Computed values

Formula  Space group  Case  Theory  Remark  Result
Ni6Ge2Si  P-62m, No. 189  +2% biaxial (0001) strain at constant perpendicular cell length  PBEsol  -  mean nearest-neighbor separation 2.359 angstrom; shortest Ni–neighbor distance in the first coordination shell 2.311 angstrom; maximum first-shell bond length around nickel 2.898 angstrom
NbPdSi  Pnma  -  PET-OMAD-S (machine-learned potential)  -  enthalpy of formation -0.8 eV/atom
LiAgBiAsO6  R3, No. 146  -  r2SCAN  doubtful: the cell and its end members may not have kept one structure  enthalpy of mixing ΔH_mix from the C2 end members Ag2BiAsO6 and Li2BiAsO6 17.76 meV atom⁻¹
YCuW2O8  P-1  -  r2SCAN  without LO-TO splitting  highest-frequency Γ mode without LO–TO splitting 912 cm^-1
Ti2NbIr  P42/mmc, No. 131  -  WC  -  calculated E_gap 0.0 eV
ScNiGe  P63mc  on the lattice of ScNiSn  LDA  -  density of electronic states g(E) within roughly 0.2 eV on either side of the Fermi level 0.815 states/eV per atom
GaBP2  R3m, No. 160  +1% biaxial strain parallel to (10-10)  PBEsol on HSE06 bands with spin–orbit coupling  doubtful  out-of-plane hole mobility at 300 K (normal to the strain plane) 1183 cm²/(V s)
CuSnBi  P63mc, No. 186  -  HSE06  -  V/N 25 Å³ per atom
HgTl2Cl2  I4/mmm  -  PBEsol  -  mean electronic dielectric constant ε∞ 4.637; long-wavelength index of refraction (isotropic average) 2.153
RbSr2O6At  R-3, No. 148  -  HSE06  -  enthalpy of formation -1.7 eV/atom
CuNiO2  C2/m, No. 12  -1% biaxial strain parallel to (001)  PBEsol  -  V/N 9 Å³ per atom
Cd2Zn2STe3  P3m1, No. 156  -  HSE06  -  V/N 30 Å³ per atom